First-principles data

compound & space group & system & theory & calculated lowest direct band-gap energy E$_{dir}$ [eV] \\
\hline
Zr$_3$SnO$_8$ & No. 221 & - & r²SCAN & 1.044 \\
LaYAl2O6 & R32 & -1% biaxial strain in the (0001) plane & HSE06@PBE & 6.696 \\